Simulation summary

crystal	case	theory	remark	smallest F-Ta spacing around the F solute [Å]	smallest F-Si spacing around the F solute [Å]	smallest F-N spacing around the F solute [Å]	Bader charge of the fluorine solute [e]	Hirshfeld magnetic moment on the F solute atom [Bohr magnetons]	volume of the Voronoi polyhedron around the F solute [Å³]
interstitial F at the coincidence interface of B20 CoSi(001) with Ta-terminated WC-type TaN(0001)	most stable site, one solute atom per 1.54 nm², matched at 8:21 surface cells, rotated by 0°, TaN strained by -0.5% and -1.5%	r²SCAN	an idealized interface, with no sites tried inside the TaN; may not be fully relaxed; the host has moments that may be an artifact; the interface was relaxed in a higher electronic state	2.00	2.52	2.58	-0.82	0.00	11.4